Simulation summary

TiNbSn₂ (P6₃/mmc, no. 194) by r²SCAN -> atomic volume 20.1 A^3/atom